| crystal | functional | remark | result |
|---|---|---|---|
| a-Al0.7P0.3O1.8 | r²SCAN+rVV10 | a learned potential made the glass | average Z*(Al) 2.82 e; average Z*(O) -1.68 e; average Z*(P) 3.50 e |
| a-Al0.65Si0.19B0.16OxNy (N/(N+O) = 0.38) | r²SCAN+rVV10 | a learned potential made the glass | average Z*(Al) 2.75 e; average Z*(B) 2.06 e; average Z*(N) -2.22 e; average Z*(O) -1.92 e; average Z*(Si) 3.16 e |
| amorphous Ge29Se71 | r²SCAN+rVV10 | a learned potential made the glass | average Z*(Ge) 2.29 e; average Z*(Se) -0.94 e |
| a-Ta0.74Ti0.26O2.37 | r²SCAN+rVV10 | a learned potential made the glass | average Z*(O) -2.57 e; average Z*(Ta) 6.35 e; average Z*(Ti) 5.25 e |